transition-state theory on r2SCAN+rVV10 run on a single Al adatom at an A step (with a square microfacet) of Cu(111) (remark: this method missed its lab check on barriers; only a scale, as the barrier is under 3 kT) finished: terrace hopping rate per path at 25 °C = 5.1e+11 s⁻¹, terrace hopping rate per path at 100 °C = 7.2e+11 s⁻¹, terrace hopping rate per path at 250 °C = 1.1e+12 s⁻¹, terrace hopping rate per path at 400 °C = 1.3e+12 s⁻¹
transition-state theory on RPBE with PBEsol's prefactor run on one adsorbed Rh atom at a B-type step (triangular microfacet) of Rh(111) with an alternating Rh–Ti step edge (remark: the same calculation in r2SCAN+rVV10 missed its lab check on barriers; the adatom is metastable, as it's lower once it enters or rearranges the surface; the added element's arrangement is assumed) finished: terrace hopping rate per path at 25 °C = 1.7e+09 s⁻¹, terrace hopping rate per path at 100 °C = 7.4e+09 s⁻¹, terrace hopping rate per path at 250 °C = 3.8e+10 s⁻¹, terrace hopping rate per path at 400 °C = 9.4e+10 s⁻¹